{"formula": "Tl4VO5", "sg": "No. 143", "case": "no spin", "xc": "r2SCAN", "mass density [g/cm³]": 7.35, "E_coh [eV/atom]": 4.13}
{"formula": "MnRh", "sg": "Pm-3m", "xc": "r2SCAN", "remark": "the magnetic order is undecided", "maximum atomic magnetic moment μ_max [μB]": 3.89, "μ0M [T]": 0.00, "absolute spin polarisation at the Fermi level [%]": 0.0, "energy advantage of parallel spin alignment over the best alternative arrangement [meV per magnetic atom]": -0.6, "experiment": "MnRh (tetragonal CuAu (L1_0) type, P4/mmm): ordered moment 2.3 μB (for Mn, 77 K, neutron diffraction)"}